Computed values

| Formula | Symmetry | Method | Remark | Heat of formation [eV per atom] |
|---|---|---|---|---|
| cubic MgRh2Si | Fm-3m, cubic | r2SCAN | - | -0.80 |
| trigonal F6Li2Sn | P321, trigonal | HSE06 | - | -2.84 |
| Cs2Mg2Zn6As5P | Fmm2 | r2SCAN | - | -0.52 |
| rhombohedral SSe3TeZn5 | R3m, rhombohedral | PBEsol | - | -0.62 |
| orthorhombic Be8Hf3Zr | Fmmm, orthorhombic | optB86b-vdW | doubtful: it includes the strain energy of another functional's geometry | -0.17 |
| orthorhombic Fe3Ni2 | Pmna, orthorhombic | PBEsol | - | 0.04 |
| orthorhombic AgBa2 | Pnma, orthorhombic | PET-MAD-S 1.6 (machine-learned potential) | - | -0.20 |
| rhombohedral Ni3O7Zn | R-3, rhombohedral | HSE06 | - | -0.85 |